{"compound": "Mg2ZrN2 (magnesium zirconium nitride)", "space_group": "P-3m1, #164", "system": "-3% axial strain in the [0001] direction", "method": "MN15-L", "average DOS within approximately ±0.2 eV of the Fermi level [states/eV per atom]": 0.222}
{"compound": "Ge3Sn4", "space_group": "R3m, #160", "method": "DFT-r2SCAN", "mean atomic volume [Å^3/atom]": 29.8}
{"compound": "YNi2Al", "space_group": "P63/mmc", "system": "on the lattice of ScNi2Al", "method": "LAK", "average DOS within approximately ±0.2 eV of the Fermi level [states/eV per atom]": 0.575}
{"compound": "A15 PtV3", "space_group": "Pm-3n, #223", "method": "DFT-PBEsol", "enthalpy of formation [eV per atom]": -0.45}
{"compound": "NaLi2AcP2", "space_group": "P-3m1", "method": "PBEsol+SOC", "mean atomic volume [Å^3/atom]": 19.7}
{"compound": "intermetallic CaScPt2Al", "space_group": "I-4m2, #119", "method": "WC", "average DOS within approximately ±0.2 eV of the Fermi level [states/eV per atom]": 0.549}
{"compound": "Cs2BaCd2Se4 (cesium barium cadmium selenide)", "space_group": "C2/m, #12", "system": "uniaxial ε_[100] = +3.6%, ε⊥ = 0", "method": "DFT-PBEsol", "remark": "without LO-TO splitting", "ω_max(Γ) [cm^-1]": 189}
{"compound": "LaGa2Si2 (lanthanum gallium silicide)", "space_group": "P-3m1, #164", "method": "PET-OMat-S (machine-learned potential)", "Voigt–Reuss–Hill shear modulus [GPa]": 36.62, "Young's modulus E in the Hill approximation [GPa]": 91.88, "stiffness matrix element C11 [GPa]": 108.6, "stiffness matrix element C12 [GPa]": 37.64, "stiffness matrix element C13 [GPa]": 40.62, "stiffness matrix element C33 [GPa]": 106.2}
{"compound": "HgCd2MgSeTe3", "space_group": "Cm, #8", "method": "AM05", "average electron effective mass [m_0]": 0.06}
{"compound": "Mg3ZnO4", "space_group": "Pmmm", "system": "-2% uniaxial strain along [010]", "method": "DFT (LDA)", "mean atomic volume [Å^3/atom]": 9.0}
{"compound": "BaSr5SSe3Te2", "space_group": "Cm", "method": "DFT-PBEsol", "mean atomic volume [Å^3/atom]": 32.1}
{"compound": "MgS (magnesium sulphide)", "space_group": "P42/mnm, #136", "system": "cell parameters taken from MgSe", "method": "mBEEF", "calculated min. direct gap [eV]": 3.858}
{"compound": "InGa2Al2As5 (indium gallium aluminum arsenide)", "space_group": "Imm2, #44", "system": "cell parameters taken from InGa2Al2P5", "method": "DFT (LDA)", "calculated E_gap [eV]": 1.08}
{"compound": "CuSnSb (copper tin antimonide)", "space_group": "P3m1, #156", "method": "DFT-PBEsol", "enthalpy of formation [eV per atom]": 0.05}
{"compound": "intermetallic W2Al", "space_group": "I4/mmm, #139", "method": "OFR2", "mean atomic volume [Å^3/atom]": 15.4}
{"compound": "α-AlF3", "space_group": "R-3c", "method": "DFT-PBEsol", "Voigt–Reuss–Hill shear modulus [GPa]": 62.57, "Young's modulus E in the Hill approximation [GPa]": 124.3, "stiffness matrix element C11 [GPa]": 110.5, "stiffness matrix element C12 [GPa]": -41.03, "stiffness matrix element C13 [GPa]": 29.06, "stiffness matrix element C33 [GPa]": 169.3}